First-principles data

At the r2SCAN level, La<sub>2</sub>CuAl<sub>7</sub> [P4mm, No. 99] (remark: metallic, and in good metals electrons carry most of the heat) shows an electronic thermal conductivity by Wiedemann Franz at 300 K of 21 W/(m K), a bulk over shear modulus of 1.55, a longitudinal sound speed of 5.84 km/s, a transverse sound speed of 3.44 km/s, a mean sound speed of 3.82 km/s, a Debye temperature of 416 K and a minimum lattice thermal conductivity of 0.95 W/(m K).